Computed values

N diffusion along the Σ5 (001) twist grain boundary in bcc Mo by DFT-PBEsol (remark: the same calculation in r2SCAN missed its lab check) => total activation energy for diffusion along [310] 1.71 eV, total activation energy for diffusion along [-130] 1.71 eV, activation energy in the easiest direction minus the bulk value 0.92 eV, activation energy in the easiest direction minus the bulk value, plus the segregation energy -1.69 eV
Zn diffusion along the Σ13 (320)[001] symmetric tilt grain boundary in fcc Cu by DFT-PBEsol (remark: the same calculation in r2SCAN missed its lab check) => total activation energy for diffusion along [001] 0.86 eV, total activation energy for diffusion along [2-30] 1.53 eV
W diffusion along the coincidence interface of Ru(0001) with Al-terminated α-Al2O3(0001), matched at 3:1 surface cells, rotated by 30°, Al2O3 strained by -1.6% and -1.6% by DFT-PBEsol (remark: the same calculation in r2SCAN missed its lab check; an idealized interface; not relaxed in its magnetic state; the cell's two interfaces act on each other across the thin layer) => total activation energy for diffusion along [2-1-10] 3.40 eV, total activation energy for diffusion along [01-10] 3.40 eV
O diffusion along the coincidence interface between Mo (110) and the N-terminated (0001) face of WC-type TaN, matched at 15:14 surface cells, rotated by 0.4°, TaN strained by 1.4% and -0.7% by DFT-PBEsol (remark: the same calculation in r2SCAN missed its lab check; an idealized interface; metastable, as the host can rebuild around the defect) => total activation energy for diffusion along [-111] 2.09 eV, total activation energy for diffusion along [1-12] 1.93 eV
Ag diffusion along the coincidence interface of Ir(111) with O-terminated α-quartz SiO2(0001), matched at 13:4 surface cells, rotated by 13.9°, SiO2 strained by -0.4% and -0.4% by DFT (r2SCAN) (remark: this method missed its lab check; an idealized interface) => total activation energy for diffusion along [-101] 1.79 eV, total activation energy for diffusion along [1-21] 1.79 eV, activation energy in the easiest direction minus the bulk value -2.25 eV, activation energy in the easiest direction minus the bulk value, plus the segregation energy -3.98 eV
diffusion of molybdenum in bulk ruthenium by DFT-PBEsol (remark: the same calculation in r2SCAN missed its lab check) => activation enthalpy of diffusion, including any defect formation enthalpy 5.55 eV
Cu diffusion along the coincidence interface of Ru(0001) with TiN(001), matched at 16:11 surface cells, rotated by 4.3°, TiN strained by 3.1% and -0.2% by RPBE (remark: the same calculation in r2SCAN missed its lab check; an idealized interface) => total activation energy for diffusion along [2-1-10] 3.02 eV, total activation energy for diffusion along [01-10] 3.02 eV, activation energy in the easiest direction minus the bulk value -1.41 eV, activation energy in the easiest direction minus the bulk value, plus the segregation energy -2.63 eV
Sn diffusion along the coincidence interface of Mo(110) with Ti-terminated TiN(111), matched at 14:13 surface cells, rotated by 0.8°, TiN strained by 0.2% and -2.7% by DFT (r2SCAN) (remark: this method missed its lab check; an idealized interface) => total activation energy for diffusion along [-111] 4.04 eV, total activation energy for diffusion along [1-12] 4.04 eV, activation energy in the easiest direction minus the bulk value -0.12 eV, activation energy in the easiest direction minus the bulk value, plus the segregation energy -0.87 eV
diffusion of copper in bulk aluminum by RPBE (remark: the same calculation in r2SCAN missed its lab check) => activation enthalpy of diffusion, including any defect formation enthalpy 1.14 eV
Ti migration along the Σ9 (221)[1-10] symmetrical tilt grain boundary in fcc Ir by RPBE (remark: the same calculation in r2SCAN missed its lab check) => total activation energy for diffusion along [1-10] 2.76 eV, total activation energy for diffusion along [11-4] 3.25 eV, activation energy in the easiest direction minus the bulk value -1.39 eV, activation energy in the easiest direction minus the bulk value, plus the segregation energy -1.60 eV
Zn diffusion along the coincidence interface of Ru(0001) with O-terminated α-quartz SiO2(0001), matched at 13:4 surface cells, rotated by 13.9°, SiO2 strained by -0.9% and -0.9% by DFT (r2SCAN) (remark: this method missed its lab check; an idealized interface; metastable, as the host can rebuild around the defect) => total activation energy for diffusion along [2-1-10] 1.22 eV, total activation energy for diffusion along [01-10] 1.22 eV, activation energy in the easiest direction minus the bulk value -3.49 eV, activation energy in the easiest direction minus the bulk value, plus the segregation energy -4.83 eV
diffusion of tungsten in bulk rhodium by RPBE (remark: the same calculation in r2SCAN missed its lab check) => activation enthalpy of diffusion, including any defect formation enthalpy 3.90 eV
Hf hopping along the Ir/TiN coincidence interface (Ir(111) ∥ TiN(111), Ti-terminated), matched at 16:13 surface cells, rotated by 13.9°, TiN strained by 0.8% and 0.8% by DFT-PBEsol (remark: the same calculation in r2SCAN missed its lab check; an idealized interface; metastable, as the host can rebuild around the defect) => total activation energy for diffusion along [-101] 3.98 eV, total activation energy for diffusion along [1-21] 3.98 eV, activation energy in the easiest direction minus the bulk value -0.55 eV, activation energy in the easiest direction minus the bulk value, plus the segregation energy -0.55 eV
Sn diffusion along the coincidence interface between Cu (111) and the O-terminated (0001) face of α-quartz SiO2, matched at 4:1 surface cells, rotated by 0°, SiO2 strained by 2.8% and 2.8% by DFT (r2SCAN) (remark: this method missed its lab check; an idealized interface) => total activation energy for diffusion along [-101] 1.51 eV, total activation energy for diffusion along [1-21] 1.51 eV, activation energy in the easiest direction minus the bulk value -0.17 eV, activation energy in the easiest direction minus the bulk value, plus the segregation energy -0.87 eV
O migration along the fcc Ag Σ11 (113)[1-10] symmetric tilt GB by DFT-PBEsol (remark: the same calculation in r2SCAN missed its lab check) => total activation energy for diffusion along [1-10] 0.81 eV, total activation energy for diffusion along [33-2] 0.86 eV, activation energy in the easiest direction minus the bulk value 0.33 eV, activation energy in the easiest direction minus the bulk value, plus the segregation energy -0.30 eV